Computed values

Tl₄Cu₂Fe₄O₉ in #2, transition: Néel
functional: r2SCAN linear response
Curie-Weiss temperature by linear response: -1310 K
magnon bandwidth by linear response: 183 meV
magnon speed by linear response: 44.6 km/s